Formula, Case, Functional, Remark, Result
pristine Ta(110), "surface Ta atom (bonded to 10 Ta, and to Ru of the adsorbate; level with the adsorbate-free surface's top heavy atom; one of 2 alike) beside the adsorbed product of the step RuCp2 → Ru(C5H5)* + C5H5*, at a coverage of 0.81/nm²", PBEsol ΔSCF on r2SCAN+rVV10 geometries, "its lab check passed, but had no case like this; the product may have lower forms", "binding energy of the Ta 4f7/2 photoemission line (zero at the Fermi level, calibrated using one measured line) 21.82 eV; ΔEB(Ta 4f7/2) relative to the substrate line 0.25 eV"
"bare θ-TaN(0001), ending in Ta", "surface Ta atom (bonded to 3 N, and to 2 C and 2 O of the adsorbate; 0.1 Å above the adsorbate-free surface's top heavy atom) beside reacted Mo(CO)6 (split into C5MoO5 (on Ta) and CO (on Ta)), at a coverage of 1.12/nm²", PBEsol ΔSCF on r2SCAN+rVV10 geometries, "its lab check passed, but had no case like this; the surface is metastable, as it has a lower form; its calibration, in a metal, may not carry over; other products may be lower", "binding energy of the Ta 4f7/2 photoemission line (zero at the Fermi level, calibrated using one measured line) 23.15 eV"